ZnInNO (Pmc21) | PBEsol | lowest zone-centre optic mode frequency (negative when imaginary) 69.96 cm-1 | lattice thermal conductivity (κ<sub>xx</sub> + κ<sub>yy</sub> + κ<sub>zz</sub>)/3 at 300 K 18.45 W/mK | mean κ<sub>lat</sub> of the monoisotopic crystal at T = 300 K 18.80 W/mK
Mg<sub>3</sub>Zn<sub>3</sub>S<sub>2</sub>Te<sub>4</sub> (P1) | HSE06 | E<sub>f</sub> -0.9 eV per atom
ordered Cs<sub>0.5</sub>Rb<sub>0.5</sub>NaS (P4mm) | PBEsol | electron band mass 0.27 mₑ
Ba<sub>2</sub>YZrO<sub>6</sub> (C2/m), +1.2% isotropic strain within the (001) plane | optB86b-vdW | calculated band-gap energy 0.0 eV